non-crystalline Ga$_{2}$O$_{3}$, Ga atom (bonded to 4 O; 2.61 Å from the defect) at an O vacancy holding one H (charge +1; as H on metal; the missing O was bonded to 3 Ga; nearest metals Ga at 1.8 Å, Ga at 1.8 Å, Ga at 2.6 Å, Ga at 3.1 Å and Ga at 3.4 Å) by HSE06 on r2SCAN geometries (remark: such values missed their lab check; a learned potential made the glass) -> gallium-71 quadrupolar coupling C_Q -29.1 MHz
interstitial molecular O$_{2}$ in amorphous indium zinc oxide (In:Zn = 2:1), at a site beside a void where it rests at charge 0 as a triplet O2 molecule, with O bonded to Zn at 2.18 Å, In at 2.62 Å, and O bonded to In at 2.59 Å by HSE06 (relaxed in HSE06) (remark: a learned potential made the glass; not checked against measurements, and a related check on crystals missed; one site in one model; includes a lasting rearrangement of the glass) -> E$_{c}$ − ε(0/-1) 0.94 eV, E$_{c}$ − ε(-1/-2) -0.02 eV
free pair of neutral arsenic and selenium atoms, lowest electronic state found, the interaction energy over the bare nuclei's repulsion by scalar-relativistic r2SCAN (remark: not checked against measurements) -> ratio of the interatomic potential to the unscreened nuclear Coulomb repulsion at 0.25 Å 0.176, ratio of the interatomic potential to the unscreened nuclear Coulomb repulsion at 0.3 Å 0.136, ratio of the interatomic potential to the unscreened nuclear Coulomb repulsion at 0.35 Å 0.106, ratio of the interatomic potential to the unscreened nuclear Coulomb repulsion at 0.4 Å 0.0845, ratio of the interatomic potential to the unscreened nuclear Coulomb repulsion at 0.45 Å 0.0680, ratio of the interatomic potential to the unscreened nuclear Coulomb repulsion at 0.5 Å 0.0550
β-trisilicon tetranitride, C on the N site (C$_{N}$), 2c (on the threefold axis) N site, neutral, 1 unpaired electron, 1e20 defects/cm³, averaged over directions by HSE06 (partly with r2SCAN force constants) + T-matrix and Boltzmann transport (remark: the same calculation in r2SCAN missed its lab check; leaves out scattering by the defect's spin or reorientation; this method makes the pure crystal's conductivity far too high) -> additional thermal resistivity at 300 K 0.73 m K/kW
zinc monoxide (ZnO) [P6$_{3}$mc, No. 186], tellurium on an oxygen site at an I2-type (0001) stacking fault, charge 0 by DFT-r2SCAN (remark: not checked against measurements) -> ΔE$_{seg}$ (site adjacent to the fault plane, nearest position, negative = segregation favored) -0.168 eV, Δγ per 1% of sites (dilute random solution estimate) -1.3 mJ/m²
breaking of the Si-O bond in a cluster model of SiO$_{2}$, Si(OSiH$_{3}$)$_{2}$F-OSiH$_{3}$, by aqueous H$_{2}$O$_{2}$ along a pathway that preserves the latter's O-O bond, 3 further explicit waters, etchant at 1 mol/L, an alternative to the lowest path found, associative path by ωB97M-V/SMD//B3LYP-D4 (remark: this method missed its lab check) -> free energy of activation ΔG$_{act}$ (25 °C, max. rise from reactants or any prior minimum) 84.5 kJ mol⁻¹
ligand dissociation over Al-terminated RuAl(100) (*Ru(CH$_{2}$C(CH)CH$_{2}$) → *Ru + *CH$_{2}$C(CH)CH$_{2}$) by harmonic transition-state theory on r2SCAN+rVV10//rev-vdW-DF2 (remark: the same calculation in rev-vdW-DF2 missed its lab check on barriers) -> log10 of the forward rate constant in s⁻¹ at 200 °C 2.7, log10 of the forward rate constant in s⁻¹ at 300 °C 4.5, log10 of the forward rate constant in s⁻¹ at 400 °C 5.7, log10 of the reverse reaction rate per site in s⁻¹ at unit coverages and 300 °C 6.6
low-density non-crystalline InGaZnO$_{4}$ (mass density 5.24 g/cm³), Zn atom (neighbours O at 1.97, 2.03, 2.05 and 2.10 Å; H at 1.76 Å; nearest metal Ga at 3.12 Å; 1.76 Å from the defect) at interstitial H (charge 0; as H on metal; nearest metals Zn at 1.7 Å, Zn at 1.8 Å, In at 3.0 Å, Zn at 3.1 Å and Ga at 3.5 Å) by LAK on r2SCAN geometries (remark: a learned potential made the glass; the structure isn't a minimum in HSE06; this form is never the stable one in HSE06) -> s-like net spin within the atom's PAW radius -0.014 electrons, p component of the local spin magnetization in the PAW sphere -0.007 electrons, on-site d spin population (PAW sphere) 0.085 electrons
amorphous SiO2 with 4.1 OH per nm², carrying the product of O-H* + Mo(cht)(CO)3 → O-Mo(CO)3(cht·H)*, reaction Mo(CO)3(cht·H)* + H2 → Mo(CO)2(cht·H)(H2)* + CO, 1.45 nm² cell by rev-vdW-DF2//r2SCAN+rVV10 (remark: not checked against measurements; from a constrained structure, not a true saddle; one patch of a glass that a learned potential made; the slab has a lower form) -> surface reaction barrier starting from the adsorbed state 1.21 eV, energy of the transition state with respect to the separated reactants 1.07 eV
Al2/W(110), lowest form found, unreacted with the surface by DFT-PBEsol (remark: the same calculation in r2SCAN+rVV10 missed its lab check) -> energy gain per atom on clustering of isolated adatoms (positive if clustering is favorable) 0.19 eV, energy to remove one atom from the cluster as an isolated adatom 0.37 eV, formation energy per atom relative to the bulk metal -0.61 eV, average binding energy per atom of the supported cluster, free-atom reference (positive = bound) 4.42 eV
the gas-phase dissociative ionization e⁻ + PH(CF3) → P(CF3) + H⁺ + 2 e⁻ by B2GP-PLYP-D3(BJ)//ωB97X-D3(BJ) (remark: not checked against measurements) -> thermodynamic threshold (T = 0 K) 16.78 eV
gaseous Te(SiMe3)F, name: fluoro(trimethylsilyl)tellurium by r2SCAN-D4//ωB97X-D3(BJ) (remark: not checked against measurements) -> vertical ionization energy 8.07 eV, adiabatic ionisation potential (AIP) 7.86 eV, EA_vert 0.64 eV, adiabatic electron affinity (rearranged anion) 2.00 eV, vertical photodetachment energy of the anion in its rearranged form 3.25 eV